Q: What does r2SCAN+rVV10 give for the (101) surface of ordered CuIn0.5Ga0.5Te2 in I-42m (terminated by a half-occupied layer of In, with Te beneath)?
A: The computed band gap energy at the crystal face is 0.00 eV.

Task: estimate the r2SCAN+rVV10 with HSE06 band edges result for Va_{In} in ordered In0.875Ga0.125P in F-43m (4a site, fractional coordinates 0, 0, 0, growth limit where the defect forms most readily) (remark: further charges may be stable).
Answer: formation energy at the VBM for charge state +1 1.37 eV, formation energy at the VBM for charge state 0 2.71 eV, formation energy at the VBM for charge state -1 3.92 eV, formation energy at the VBM for charge state -2 5.19 eV and formation energy at the VBM for charge state -3 6.00 eV